Calculated properties

We ran r2SCAN on ZnO (P63mc) (wurtzite structure, in shear on (10-10) along [0001], other stresses relaxed) and found that its length of the most stretched Zn–O bond at 17.5% shear strain is 1.994 Å, its length of the most stretched Zn–O bond at 21% shear strain is 2.002 Å, its length of the most stretched Zn–O bond at 24.5% shear strain is 2.014 Å and its length of the most stretched Zn–O bond at 28% shear strain is 2.032 Å.